DFT results

| Formula | Symmetry | System | Theory | Result |
|---|---|---|---|---|
| Li2MgZnN2 (lithium magnesium zinc nitride) | R3m | +3% [11-20]/[1-100] shear strain | DFT (r2SCAN) | static k value 12.1 |
| Cs2BaCa2Se4 (cesium barium calcium selenide) | C2/m | - | DFT (PBEsol) | Debye temperature (elastic) 146.2 K |